First-principles data

Si–Br bond scission via acid hydrolysis with H$_{3}$O⁺(aq) in the post-halogen-etch silicon model cluster Si(SiH$_{3}$)$_{3}$–Br, with 3 extra explicit water molecules and 1 M etchant, via an associative route
functional: ωB97M-V/C-PCM//B3LYP-D4
remark: this method missed its lab check; probably too high, as the hydronium must stay beside the bond
Gibbs free energy of the intermediate (adduct) relative to the separated reactants at 25 °C: 72.8 kJ/mol
ΔG$_{PC}$ relative to isolated reactants (T = 25 °C): 79.9 kJ/mol

the aqueous cleavage of the Si-C bond of Si(OH)F2-CH2SiH3 (a cluster model of SiC or SiCO) by acid hydrolysis with H3O⁺, 3 further explicit waters, etchant at 1 mol/L, associative path
functional: ωB97M-V/C-PCM//B3LYP-D4
remark: this method missed its lab check; a structure keeps a stray imaginary mode; probably too high, as the hydronium must stay beside the bond
Gibbs free energy of the intermediate (adduct) relative to the separated reactants at 25 °C: 68.4 kJ/mol

the aqueous cleavage of the Si-C bond of Si(OSiH3)3-CH3 (a cluster model of a low-k organosilicate) by water, 3 further explicit waters, in pure water, associative path
functional: ωB97M-V/C-PCM//B3LYP-D4
remark: this method missed its lab check; a structure keeps a stray imaginary mode
Gibbs free energy of the intermediate (adduct) relative to the separated reactants at 25 °C: 109.0 kJ/mol

the aqueous cleavage of the Si-H bond of SiHF2-H by water, 3 further explicit waters, in pure water, associative path
functional: ωB97M-V/C-PCM//B3LYP-D4
remark: this method missed its lab check; a structure keeps a stray imaginary mode
Gibbs free energy of the intermediate (adduct) relative to the separated reactants at 25 °C: 30.9 kJ/mol

Si-Si bond oxidation by H$_{2}$SO$_{5}$ in water (silicon cluster model Si(SiH$_{3}$)F$_{2}$-SiH$_{3}$), stepwise oxidation by 1 molar preassociated etchant with 3 added explicit waters
functional: ωB97M-V/SMD//B3LYP-D4
remark: this method missed its lab check
Gibbs free energy of the intermediate (adduct) relative to the separated reactants at 25 °C: 62.0 kJ/mol
Gibbs free energy change from the separate reactants to transition state 2 (Si–O bond formation, Si–Si and O–O bond rupture, H transfer) at 25 °C: 76.3 kJ/mol
ΔG$_{PC}$ relative to isolated reactants (T = 25 °C): -530.7 kJ/mol

the aqueous cleavage of the B-O bond of BF2-OSi(OH)3 (a cluster model of borosilicate glass) by HF2⁻, 3 further explicit waters, etchant at 1 mol/L, associative path
functional: ωB97M-V/C-PCM//B3LYP-D4
remark: this method missed its lab check
Gibbs free energy of the intermediate (adduct) relative to the separated reactants at 25 °C: -66.4 kJ/mol
ΔG$_{PC}$ relative to isolated reactants (T = 25 °C): -82.0 kJ/mol

the aqueous cleavage of the Ge-Si bond of Ge(SiH3)2F-SiH3 (a cluster model of SiGe) by water, 3 further explicit waters, in pure water, associative path
functional: LC-ωPBE-D3(BJ)/SMD//B3LYP-D4
remark: this method missed its lab check; a structure keeps a stray imaginary mode
Gibbs free energy of the intermediate (adduct) relative to the separated reactants at 25 °C: 13.6 kJ/mol

aqueous cleavage of the Si-Si bond of SiH-Si at a corner of a ten-atom cage cut from silicon and capped with H, as on a (111) face (a cluster model of silicon) by HF, with 3 extra explicit water molecules and 1 M etchant, via an associative route
functional: r²SCAN-D4/SMD//B3LYP-D4
remark: this method missed its lab check; a structure keeps a stray imaginary mode
Gibbs free energy of the intermediate (adduct) relative to the separated reactants at 25 °C: 81.3 kJ/mol

In–O bond cleavage in In(OH)$_{2}$(H$_{2}$O)-OIn(OH)$_{2}$(H$_{2}$O) (a cluster model of In$_{2}$O$_{3}$) by HBr in aqueous solution, 3 more waters included explicitly, 1 mol dm⁻³ etchant with its components already associated, metal first takes up the new ligand
functional: ωB97M-V/C-PCM//B3LYP-D4
remark: this method missed its lab check; a structure keeps a stray imaginary mode; includes the metal's uptake of water; the metal may hold too few waters; forms with a further bridge, which can be much lower, were left out
ΔG(INT) relative to isolated reactants (bond unbroken, new metal-bound group other than H₂O, T = 25 °C): -152.8 kJ/mol

Ga(OH)$_{2}$(H$_{2}$O)–AsH$_{2}$ + H2O (aqueous Ga–As cleavage assisted by NH$_{3}$, GaAs cluster model), hydrolysis reaction, 3 additional explicit waters, etchant concentration 1 mol/L
functional: PBE0-D3(BJ)/SMD//B3LYP-D4
remark: this method missed its lab check; a structure keeps a stray imaginary mode; includes the metal's uptake of water; the metal may hold too few waters
free energy of the intermediate with respect to the isolated reactants at 25 °C (bond unbroken, no new group on the metal center except water): 35.2 kJ/mol

wet-etch step in which aqueous H$_{3}$O⁺ hydrolyzes the Si-C bond of a Si(OH)$_{3}$-C(SiH$_{3}$)$_{3}$ cluster representing SiC or SiCO, with 3 extra explicit water molecules and 1 M etchant, via an associative route
functional: LC-ωPBE-D3(BJ)/SMD//B3LYP-D4
remark: this method missed its lab check; a structure keeps a stray imaginary mode; probably too high, as the hydronium must stay beside the bond
Gibbs free energy of the intermediate (adduct) relative to the separated reactants at 25 °C: 91.5 kJ/mol

the aqueous cleavage of the Si-O bond of SiH2(SiH3)-OH (a cluster model of silicon) by H3PO4, 3 further explicit waters, etchant at 1 mol/L, associative path
functional: PBE0-D3(BJ)/SMD//B3LYP-D4
remark: this method missed its lab check; a structure keeps a stray imaginary mode
Gibbs free energy of the intermediate (adduct) relative to the separated reactants at 25 °C: 30.7 kJ/mol

acid hydrolysis of the Si–Si bond in the silicon cluster model SiH(SiH$_{3}$)(OH)-SiH$_{3}$ by H$_{3}$O⁺ in aqueous solution, with 3 extra explicit water molecules and 1 M etchant, via an associative route
functional: DLPNO-CCSD(T)/CBS//B3LYP-D4 plus ωB97M-V/SMD solvation
remark: this method missed its lab check; a structure keeps a stray imaginary mode; probably too high, as the hydronium must stay beside the bond
Gibbs free energy of the intermediate (adduct) relative to the separated reactants at 25 °C: 49.8 kJ/mol

cleavage of the Si–Br bond in the Si(SiH$_{3}$)$_{3}$–Br cluster model of halogen-etched silicon by HF$_{2}$⁻ in aqueous solution, with 3 extra explicit water molecules and 1 M etchant, via an associative route
functional: DLPNO-CCSD(T)/CBS//B3LYP-D4 plus ωB97M-V/SMD solvation
remark: this method missed its lab check
Gibbs free energy of the intermediate (adduct) relative to the separated reactants at 25 °C: -15.7 kJ/mol
ΔG$_{PC}$ relative to isolated reactants (T = 25 °C): -27.9 kJ/mol